Formula; Symmetry; Case; Functional; Displacement of P off the lattice site [Å]
Mo; Im-3m; H-P pair (interstitial H and P on Mo's site), 108-site supercell, 2.91 Å apart, sharing 2 host neighbours, H beside 4 Mo; r2SCAN meta-GGA; 0.09